PbSnF4 (space group Amm2) by GGA-PBEsol → lattice constant a 5.768 Å, b 6.018 Å, unit-cell edge length c 5.938 Å, crystal density 6.476 g/cm^3, average nearest-neighbor distance 2.330 Å, avg. distance from Pb to its 8 NNs 2.567 Å [measured: PbSnF4 (tetragonal, P4/nmm): density = 6.57 g/cm³ (X-ray density)]
SrGeSSe (space group #123) by r²SCAN → conduction-band effective mass 0.18 m0
Bi2ScInO (space group #123) by MACE-MPA-0 (machine-learned potential) → minimum optical phonon frequency ω_min at the Γ point (imaginary modes negative) -76.17 cm^-1
TiAu2 (space group #139) by HISS → near-Fermi-level density of states (DOS, window half-width ≈ 0.2 eV) 0.237 states/eV per atom, spin polarization P close to the Fermi level 1.27 %, highest spin moment of any atom 0.956 μB